Calculated properties

Calculations on Ga4PtRh [P4/mmm, #123] with DFT (PBEsol) (remark: doubtful) yield a density of states N(E) averaged over approximately EF ± 0.4 eV of 0.453 states/eV per atom.

With N12, we obtain for a neutral Pt-on-Ge antisite (site 3 of 3) in Pd4PtNiGe3 [P1] (27-atom cell) a density of states N(E) averaged over approximately EF ± 0.4 eV of 0.464 states/eV per atom.

With TM, we obtain for TaTi7C4 [R3m, #160] a density of states N(E) averaged over approximately EF ± 0.4 eV of 0.574 states/eV per atom.

Calculations on neutral antisite C on the N sublattice (C_N) in Ta6CN2 [P-3m1, #164] (simulation box of 36 atoms) with DFT (r2SCAN) yield a density of states N(E) averaged over approximately EF ± 0.4 eV of 0.370 states/eV per atom.

Calculations on neutral antisite Ca on the Ir sublattice (Ca_Ir) in Ir2Ca3B [C2/c, #15] (simulation box of 24 atoms) with DFT (r2SCAN) yield a density of states N(E) averaged over approximately EF ± 0.4 eV of 0.473 states/eV per atom.

Calculations on Ta-site Ti (Ti_Ta) (site 1 of 2) in V2Ta3CN4 [P-6m2, #187] (substitution level 1/12) with hybrid DFT (HSE06) yield a density of states N(E) averaged over approximately EF ± 0.4 eV of 0.334 states/eV per atom.

Calculations on a neutral vacant O site (Va_O) in Sn3Lu5O [Fmmm, #69] (simulation box of 36 atoms) with hybrid DFT (HSE06) yield a density of states N(E) averaged over approximately EF ± 0.4 eV of 0.468 states/eV per atom.

With DFT (PBEsol), we obtain for Ir11PdTa4 [Amm2, #38] (near configuration) a density of states N(E) averaged over approximately EF ± 0.4 eV of 0.403 states/eV per atom.